Task: estimate the DFT-PBE result for Sr2Co2Ge [Fdd2].
Answer: magnetic moment per atom 0.29 μ_B/atom